crystal & symmetry & case & theory & remark & ¹⁹F isotropic hyperfine interaction A$_{iso}$ [MHz] & ¹⁹F axial hyperfine parameter (A∥ − a$_{iso}$)/2 [MHz] \\
\hline
4H-silicon carbide & P6$_3$mc & Cl–F defect pair (Cl$_{C}$–F$_{i}$), 4H polytype, charge +1, spin 1/2, on the hexagonal site of C, about C1 symmetry, nucleus: F with 1 Si at 1.75 Å, part of the defect, 2.81 Å from the atom with the most spin & r2SCAN on HSE06 geometries & in a test radical the isotropic part was over 25% off the all-electron value & -0.97 & 1.54 \\